Simulation summary

At the DFT-LDA level, AgGaS₂ (R3m) shows an E − E(P3m1) of 43.23 meV/atom.
According to DFT-LDA, ordered MgSe₀.₅Te₀.₅ (P4/mmm) (remark: doubtful: it includes the strain energy of another functional's geometry) has an E − E(P3m1) of 7.45 meV/atom.
According to sX-LDA, PdTeSe (Pmn2₁) (remark: doubtful: it includes the strain energy of another functional's geometry) has an E − E(P3m1) of 6.67 meV/atom.
According to PBEsol+D3, ordered MgS₀.₅Te₀.₅ (R3m) has an E − E(P3m1) of 9.22 meV/atom.
According to PBEsol+D3, ordered ZnSe₀.₅Te₀.₅ (I4̄2d) has an E − E(P3m1) of -20.93 meV/atom.